free-standing rutile (P42/mnm) SnO2(110) slab with 6 cation layers, 2×1 cell, bare, doped with 1 Ti for Sn per 43 Å² cell, dopants in the outermost cation layer / one-shot HSE06 on r2SCAN+rVV10 orbitals and geometries (remark: the same calculation in r2SCAN+rVV10 missed its lab check) / energy of Ti segregation from the film's central layers (negative if exothermic): -0.639 eV per Ti
rearranged bare monoclinic ZrO2(001) after adsorption of 2.8 HF/nm², removal of one surface atom as H2O(g), 1.07 nm² cell / RPBE//r2SCAN+rVV10 (remark: not checked against measurements; a rebuilt layer, which a real surface needn't reach; an upper bound) / ΔE_removal at the most favorable site found, with any ligands drawn from the surface: 1.13 eV
hydroxylated monoclinic HfO2(-111), with 2.3 terminal OH, 2.3 bridging OH and 2.3 H2O per nm², surface O atom (bonded to H and Hf, and to Hf of the adsorbate; accepting an H bond from O; level with the adsorbate-free surface's top heavy atom) beside intact adsorbed HfCl4, coverage 0.76 per nm² / HSE06 ΔSCF on r2SCAN+rVV10 geometries (remark: its lab check passed, but had no case like this; a bond of the surface opens) / binding energy E_b of the oxygen 1s level with respect to the vacuum level of the surface without adsorbates (calibrated to one measured line): 536.80 eV / O 1s core-level shift with respect to the substrate line: 2.08 eV
bare MgO(100) surface, ordered monolayer of the amine C8H19N (R-NH2 → RNH2*, R = octyl), 3.25 molecules per nm², 2 per cell / BEEF-vdW on rev-vdW-DF2 geometries (remark: not checked against measurements) / monolayer formation energy per molecule from the uncoated substrate and the vapor (negative values favorable): -0.96 eV
bare Ru(0001), band of the bend of CH bonded to two C and two Ru (mixed with the bend of CH bonded to two C and Ru; the highest in wavenumber of 3 such; one mode per cell) at the reacting site after the step RuCp2 → C10H9Ru* + H* (RuCp2 dissociates at a C-H bond of a ring), 1.0 nm² cell / rev-vdW-DF2 (remark: not checked against measurements; the product may have lower forms) / infrared intensity I_⊥ (per cell, field perpendicular to the surface plane): 0.0 km/mol
wurtzite ZnO (P63mc), substitutional Ir on the Zn site, in its lowest form at each charge / DD-r2SCAN (remark: not checked against measurements) / trap level E_t − E_v (2+/3+): 0.89 eV / d(E_T − E_V)/dp, +3/+2 level: -37 meV/GPa / shift per unit pressure of the (+3/+2) trap depth measured from the conduction band edge, E_C − E_T: 52 meV/GPa
NbAl3 intermetallic (I4/mmm), B diffusing interstitially, in the fastest direction, nearly isotropic, under 1 bar each of B2H6 and H2, as if the solution stayed dilute and no compound formed / r2SCAN + harmonic transition-state theory (remark: not checked against measurements) / base-10 logarithm of the permeability in atoms per meter per second at 100 °C: -25.1 / base-10 logarithm of the permeability in atoms per meter per second at 400 °C: -1.5 / base-10 logarithm of the permeability in atoms per meter per second at 800 °C: 9.8
monoclinic (P21/c) ZrO2 with Ta on 6.25% of cation sites and N on 3.12% of anion sites, stress-free, one quasi-random Zr30Ta2O62N2 cell / HSE06 on r2SCAN+rVV10 geometries (remark: not checked against measurements) / E − E_Pca2_1: -69.4 meV per formula unit
loss of SiH3 from adsorbed Si3H8, giving SiH3SiH2* and SiH3*, on Si-terminated NbSi2(10-12) already carrying 3.9 N(CH3)2 per nm², 1.53 nm² cell / rev-vdW-DF2 (remark: this method missed its lab check on clean surfaces' barriers; the surface itself rearranges; the layer rearranges into a higher form than its reference, and a lower one may exist; any barrier to entering the layer is left out; only an estimate, as no saddle converged) / apparent activation barrier, referenced to the gas-phase reactant: 0.22 eV
reaction of Zr(N(CH3)2)4 with Al(CH3)3 in the gas phase to give Zr(N(CH3)2)3(CH3) and Al(N(CH3)2)(CH3)2 / collision-limit rate theory on PBE0-D3(BJ)//ωB97X-D3(BJ) (remark: not checked against measurements; no saddle was found, and the real rate may be far lower; the pair may be trapped as a complex) / log10 rate constant (upper bound, cm3 molecule-1 s-1, 100 °C, high-P limit): -11.0 / log10 rate constant (upper bound, cm3 molecule-1 s-1, 200 °C, high-P limit): -10.6 / log10 rate constant (upper bound, cm3 molecule-1 s-1, 300 °C, high-P limit): -10.3 / log10 rate constant (upper bound, cm3 molecule-1 s-1, 400 °C, high-P limit): -10.1
interstitial Ga near the interface of a-SiO2 on a-InGaZnO4 (interface model 2), 2.3 Å into the amorphous SiO2 from interface 2, bonded to 5 O at charge +3, bonded to 1 O at charge +1 / HISS (remark: one site in one model; not converged with the cell's size; an unsure charge correction; its depth differs with its charge; the same calculation in HSE06 missed its lab check) / effective correlation energy U_eff at charge state +2: -2.30 eV
polar orthorhombic Hf0.5Zr0.5O2 (space group 29) with cation-site Na at 6.25% and compensating O vacancies on 4.69% of the O sublattice, stress-free, one quasi-random Hf15Zr15Na2O61 cell, single domain, axis 1 the long one and 3 along the polarization as counted from fluorite / HSE06 hybrid DFT (remark: not checked against measurements) / stiffness matrix element C44: 67 GPa / stiffness matrix element C55: 58 GPa / stiffness matrix element C66: 79 GPa
amorphous HfO2 on monolayer WSe2, O atom (bonded to 2 Hf at 1.96 to 2.00 Å with an angle of 107°; 3.9 Å from the defect's centre; 0.8 Å into the amorphous HfO2 from the interface) at a Se vacancy with added 2 H (charge 0; 2.0 Å into the monolayer WSe2 from the interface) in a stack / r2SCAN ΔSCF on HSE06+D3(BJ) geometries (remark: atoms' shifts narrowly missed their lab check; one small model of the interface) / O 1s chemical shift from the average binding energy in the bulk-like region of the amorphous HfO2 in the absence of the defect: -0.63 eV
reaction CoCp(CO)2(g) + 6 H2O2(g) → Co(s) + 7 CO2(g) + 17/2 H2(g) / ωB97M-V with measured sublimation enthalpies (remark: this method missed its lab check) / enthalpy change of the reaction at 298 K: -18.84 eV
polar orthorhombic Hf0.5Zr0.5O2 (space group 29) with cation-site Y at 12.5% and compensating O vacancies on 3.12% of the O sublattice, clamped to the polar phase's (001) plane at -2% biaxial strain, in its own lowest orientation, one quasi-random Hf14Zr14Y4O62 cell / HSE06 on r2SCAN+rVV10 geometries (remark: not checked against measurements) / theoretical electronic band gap (counting any defect levels): 5.3 eV
wet-etch step in which HBr in water breaks the Al-O bond of the Al2O3 cluster model Al(OH)2(H2O)-OAl(OH)2(H2O), 3 further explicit waters, etchant at 1 mol/L, its parts already together, direct path with no adduct / PBE0-D3(BJ)/SMD//B3LYP-D4 (remark: this method missed its lab check; the metal has fewer neighbors than in many solids, so may react far more easily than its film; the metal may hold too few waters; ωB97M-V's barriers on metals are below measured ones; forms with a further bridge, which can be much lower, were left out) / Δ‡G at 25 °C (greatest increase from the reactants or any preceding local minimum): 59.4 kJ mol⁻¹ / log₁₀(k_TST/s⁻¹) per bond (25 °C, [preassociated etchant] = 1 M): 2.4